Simulation summary

crystal, space group, system, theory, remark, bulk modulus B_0 [GPa]
V2Cu3Ni3, No. 47, -, PET-OMat-S (machine-learned potential), -, 159
Mg3HgS3Se, No. 38, at the lattice parameters of Cd3HgS3Se, PET-OMat-S (machine-learned potential), -, 34
K3Rb3H4Cl2, No. 5, -, PET-MAD-S 1.6 (machine-learned potential), -, 15
In2GaPBi2, No. 119, -, PBEsol, -, 45
CuAl3As2S2, No. 115, -, PET-OMat-S (machine-learned potential), -, 72
BeHgZn3Se5, No. 5, "C2 ordering, 50% unlike pairs", PET-OMat-S (machine-learned potential), -, 55
Ti4CrS4, I4/m, -, MACE-MPA-0 (machine-learned potential), -, 109
CaInI3, R3m, -, r2SCAN, -, 14
Hf3Nb3Pt2, Pmm2, on the lattice of Ta3Nb3Pt2, PET-OMat-S (machine-learned potential), -, 211
Cd3ZnSSe3, No. 156, -, PET-MAD-S 1.6 (machine-learned potential), -, 52
Na9AsTe3, Pm-3m, -, PBEsol, -, 21
Ti4InSiC2, No. 187, -, HSE12s, -, 166
Sr2Bi2O7, No. 12, -, r2SCAN, -, 68
ReO3-type TiF3, -, -, r2SCAN, -, 113
MoPd5Si4, No. 123, -, r2SCAN, -, 187
ZrTlAl2, P4/mmm, -, vdW-DF2, -, 64
WCo2Pt, No. 123, -, PBEsol, -, 311
Nb7Ti, No. 139, -, HSE06, -, 171
NiIr2Cu3, No. 47, -, r2SCAN, -, 229
TiPd5Si, P4/mmm, -, PET-OMat-S (machine-learned potential), -, 171
Cd7ZnS6Se2, No. 156, -, SevenNet-0 (machine-learned potential), -, 50
CdHg3S3Se, No. 38, -, PET-MAD-S 1.6 (machine-learned potential), -, 52
KYS2, No. 194, -, r2SCAN, -, 47
NiCu2Al4, No. 65, at the lattice parameters of IrCu2Al4, HSE06, -, 102
Nb3WTi2C6, No. 164, -, PET-OMAD-S (machine-learned potential), -, 270
Cu2ZnGeTe3Se, No. 1, "P1 ordering, 42% unlike pairs", SevenNet-l3i5 (machine-learned potential), -, 52
Ti6PdSe2, No. 189, -, r2SCAN, -, 142
Ca2MgO3, No. 164, -, MACE-MPA-0 (machine-learned potential), -, 115
NaBiS2, No. 65, -, PET-MAD-S 1.6+D3(BJ) (machine-learned potential), -, 48
Mn5Pt4Au, No. 123, -, r2SCAN, not the ground state, 165
Mn2Fe3Ni2, No. 107, -, MEAM (force field), -, 164
Tl3Bi3Te5Se, Cm, -, PBEsol, -, 34